DFT results

With r²SCAN, we obtain for an O atom (neighbours Zn at 1.90 Å (which has 5 O), Zn at 2.00 Å (4 O), In at 2.13 Å (5 O); 2.42 Å from the defect) at an O vacancy holding one H (charge -1; as H on metal; the missing O was bonded to 2 Ga and 1 Zn; nearest metals Zn at 1.4 Å, Ga at 1.4 Å, Ga at 2.0 Å, Zn at 3.4 Å and Zn at 3.7 Å) in a-InGaZnO4 obtained at a quenching rate of 3 K ps⁻¹ (remark: such values missed their lab check; a learned potential made the glass; it may ionize in a larger cell; metals trap two of the electrons, and in HSE06 such forms are almost never as stable as charge +1) a NQCC C_Q for ¹⁷O of -2.47 MHz and a quadrupole asymmetry parameter η of 0.14.